Computed values

With B2GP-PLYP-D3(BJ)//ωB97X-D3(BJ), we obtain for the gas-phase dissociative electron attachment e⁻ + VCl3(OtBu) → VCl2(OtBu)⁻ + Cl (remark: not checked against measurements) a thermochemical onset at 0 K of 1.47 eV.